Q: What does r²SCAN+D3(BJ) give for InSbSeTe2 [C2/m]?
A: The mean distance from Se to its 6 nearest neighbours is 3.000 Å.

Q: What does hybrid DFT (HSE06) give for monoclinic Ba1 Pb3 Se6 Sr2 [C2/m]?
A: The mean distance from Se to its 6 nearest neighbours is 3.148 Å.